Calculated properties

Calculations on hexagonal intermetallic CaRh3Sn2 (P6/mmm) (on the lattice of CaRh3Ge2) with hybrid DFT (HSE06) yield a computed band-gap energy of 0.00 eV.